Calculated properties

compound & space group & functional & electron effective mass [m_e] \\
\hline
hexagonal Ba$_3$NAs & P6$_3$/mmc & HISS & 0.35 \\
trigonal CdHg$_3$Zn$_4$S$_8$ & P3m1 & PBEsol & 0.07 \\